Calculated properties

| Formula | System | Functional | Remark | Log10 of the equilibrium fractional coverage by the intact molecule, ignoring reactions (400 °C) |
|---|---|---|---|---|
| a-MoO$_3$ with 4.1 OH/nm² (Mo native oxide model) | MoO2Cl2 adsorbed on a full inhibitor layer of (dimethylamino)trimethylsilane (bound by SiMe3(NMe2) + H* → SiC3H9* + C2H7N; 2.7 per nm²), 1.46 nm² slab cell, gas phase at 10 Pa | transition-state theory on rev-vdW-DF2//r²SCAN+rVV10 | not checked against measurements; a surface atom is drawn up, over an unknown barrier; one patch of a glass that a learned potential made; with estimated vibrations | -12.1 |